{"compound": "indium zinc oxide (amorphous, 2 In per 1 Zn)", "system": "O atom (neighbours In at 2.07 Å (which has 5 O), In at 2.13 Å (5 O), In at 2.15 Å (6 O)), melt-quench model no. 3, without defects, 1 eV smearing, energy calibration from the experimental ZnO peak position", "method": "r²SCAN with a full core hole", "remark": "such values missed their lab check; a learned potential made the glass", "photon energy at which the O K-edge absorption cross section first reaches 0.25 Mb [eV]": 531.25, "O K-edge absorption centroid position in the 528–548 eV window [eV]": 538.39, "O K-edge XAS peak position (1st of 3 peaks) [eV]": 533.0, "photon energy of O K-edge absorption peak 2 of 3 [eV]": 538.3, "energy position of peak 3 of 3 in the O K-edge absorption spectrum [eV]": 547.1}
{"compound": "HfZrO4", "space_group": "Pc", "system": "Al on Hf's site next to W on Hf's site, polar orthorhombic phase, Hf and Zr in alternate (001) planes, charge -2, spin 3/2, about C1 symmetry, nucleus: O with 1 Zr at 2.11 Å, 1 W at 2.13 Å and 1 Hf at 2.14 Å, 2.13 Å from the atom with the most spin", "method": "r²SCAN on HSE06 geometries", "net spin within the atom's Voronoi cell [electrons]": 0.095}
{"compound": "amorphous Ga-Zn oxide (Ga:Zn = 1:1)", "system": "O atom (of a hydroxyl; neighbours Ga at 1.87 Å (which has 4 O), Ga at 2.06 Å (5 O); H at 0.972 Å; 0.97 Å from the defect) at interstitial H (charge +1; as a hydroxyl; nearest metals Ga at 2.4 Å, Ga at 2.4 Å, Ga at 2.9 Å, Ga at 3.1 Å and Ga at 3.7 Å)", "method": "LAK with a full core hole on r²SCAN geometries", "remark": "such values missed their lab check; a learned potential made the glass", "chemical shift of the O K absorption edge onset vs. the same atom with the defect absent [eV]": 1.73, "O K-edge absorption centroid shift relative to the same atom without the defect [eV]": 0.67}
{"compound": "Sr,Ta co-doped antipolar orthorhombic Pbca ZrO2 with 3.12% Sr and 6.25% Ta on the cation sites", "system": "cell and ions relaxed to zero stress, single Zr29Ta2SrO64 SQS cell", "method": "HSE06 on r²SCAN+rVV10 geometries", "remark": "not checked against measurements", "theoretical energy gap (counting any defect levels) [eV]": 5.11}
{"compound": "hafnium diboride", "space_group": "P6/mmm", "system": "AlB2-type crystal, [1-100] shear loading on (0001), cell otherwise free to relax", "method": "r²SCAN", "τ_true at shear strain γ = 1.4% [GPa]": 3.81, "τ_true at shear strain γ = 3.5% [GPa]": 9.45, "τ_true at shear strain γ = 7% [GPa]": 18.4, "τ_true at shear strain γ = 10.5% [GPa]": 26.4, "τ_true at shear strain γ = 14% [GPa]": 33.1, "τ_true at shear strain γ = 17.5% [GPa]": 38.2}
{"compound": "the reaction CCCHCC* → CCCCC* + H* on Al/Co-terminated CoAl(110) precovered with 3.3 I per nm²", "system": "0.91 nm² cell", "method": "optB88-vdW//rev-vdW-DF2", "remark": "not checked against measurements", "ΔEr (each adsorbed species calculated separately) [eV]": 0.67}
{"compound": "zirconium", "space_group": "P6_3/mmc", "system": "vacancy-mediated Li diffusion, Zr-site substitutional–vacancy pair, vacancy also on the Zr site", "method": "r²SCAN", "remark": "not checked against measurements", "in-plane migration barrier, (001) plane [eV]": 0.60, "upper bound on the barrier to 3D long-range migration, Em [eV]": 0.79, "highest saddle-point energy for solute jumps, relative to the most stable solute–vacancy pair [eV]": 0.60, "vacancy–solute binding energy, positive for attraction [eV]": 0.07}
{"compound": "Ru", "space_group": "Fm-3m", "system": "in biaxial tension in (100), equal strains in the plane, free along its normal", "method": "PBEsol", "remark": "past the first instability in r2SCAN", "mean in-plane Cauchy stress at a biaxial strain of 13% [GPa]": 33.2, "mean in-plane Cauchy stress at a biaxial strain of 14% [GPa]": -10.1}
{"compound": "Si dangling bond (three O back bonds) near the SiO2/Si(001) interface (model 2)", "system": "2.6 Å into the amorphous SiO2 from interface 1, total charge 0, reaction: Si• + H2O → Si-OH + H", "method": "HSE06", "remark": "one path at one site in one model; the bonds that change differ from those named; the products have a lower arrangement; not checked against measurements", "ETS − EFS [eV]": 0.97}
{"compound": "SiH3SiHSiH3 adsorbed on Si-terminated CoSi2(111) precovered with 2.7 Me-amd per nm²", "system": "1.49 nm² cell, Me-amd: N,N'-dimethylacetamidinate", "method": "r²SCAN+rVV10//rev-vdW-DF2", "remark": "the same calculation in rev-vdW-DF2 missed its lab check on clean surfaces; a bond is so stretched that an adsorbate may be little more than its pieces; an adsorbed state may be short-lived; the layer has a lower arrangement that the search missed; the clean surface was searched harder than the layer; the clean surface's cell may differ in width", "ΔΔE_ads vs. clean surface (positive = weaker binding) [eV]": 1.23}
{"compound": "Ti(N(CH3)2)2Cl2 adsorbed on Si-terminated C54-TiSi2(111) precovered with 3.7 N(CH3)2 per nm²", "system": "1.36 nm² cell", "method": "RPBE//rev-vdW-DF2", "remark": "the same calculation in rev-vdW-DF2 missed its lab check on clean surfaces", "adsorption energy (negative values indicate binding) [eV]": 0.21}
{"compound": "SiGe (F-43m) with V on 3.12% of the Ge sites (7.3×10²⁰ cm⁻³)", "system": "ordered alloy, periodic array of neutral dopants, at the undoped r2SCAN lattice, no spin-orbit coupling", "method": "LAK on r²SCAN geometries", "remark": "not checked against measurements", "εv − εF [eV]": 0.184, "energy difference between the conduction band edge and the Fermi level (Ec − EF) [eV]": 1.402}
{"compound": "bare tetragonal SrTiO3(001), SrO-ended", "system": "ordered monolayer of the alcohol C8H18O (R-OH → RO* + H*, R = octyl, H* on a surface anion), grafting density 3.3 molecules/nm², 1 per simulation cell", "method": "r²SCAN+rVV10 on rev-vdW-DF2 geometries", "remark": "not checked against measurements", "reaction energy per molecule relative to the uncoated surface and gas-phase molecules (negative = favorable) [eV]": -1.98}
{"compound": "AbC BcA stacking configuration of the parallel MgCl2-on-HfS2 bilayer", "system": "anion positions in capital letters, lowest plane first, strained to remove the lattice mismatch", "method": "rev-vdW-DF2 with spin-orbit coupling", "remark": "not checked against measurements", "Γ-point valence band edge referenced to the upper vacuum level [eV]": -6.387, "proportion of the valence-band-edge state localised in layer 1 from the bottom [%]": 100, "proportion of the valence-band-edge state localised in layer 2 from the bottom [%]": 0.00, "E_CBM(M) − E_vac (top side) [eV]": -5.271, "projected weight of the lowest-energy conduction band state on layer 1 from the bottom [%]": 100, "projected weight of the lowest-energy conduction band state on layer 2 from the bottom [%]": 0.00}
{"compound": "Ta4N5", "space_group": "I4/m", "system": "interstitial Fe", "method": "optB86b-vdW on r²SCAN geometries", "remark": "not checked against measurements", "heat of solution of Fe from bulk iron [eV]": 1.94}
{"compound": "V_O+H complex in a-InLaO with In:La = 5:1", "system": "site average", "method": "r²SCAN", "remark": "a learned potential made the glass; not checked against measurements; the RPA puts such levels lower in energy; some of its traps are shallow in r2SCAN, and may ionise in a larger cell", "E_CBM - E(+1/-1) [eV]": -0.95, "thermodynamic transition level ε(+1/-1) measured downwards from the CBM, after any downhill hop in each charge state [eV]": -1.05}